First-principles data

According to PET-OMAD-S+D3(BJ) (machine-learned potential), CdZnCl₄ (C2/m) (remark: without LO-TO splitting) has a highest phonon wavenumber at q = 0 (without LO–TO splitting) of 251 cm⁻¹.

According to HSE06@PBE, a thin film exposing the (11-20) face of MgZnSe₂ (thickness ≈ 8 Å, O substituted for the outermost Se) has an electron affinity of 3.14 eV.

According to HSE06@PBE, the (101) face of defect stannite zinc indium selenide (film 5.2 angstroms in thickness) has an IP of 6.79 eV.

At the vdW-DF-C09 level, a (0001) film of HfSn2 (about 13 Å thick, with Pb for the outermost Sn) shows an E_vac − EF of 3.86 eV.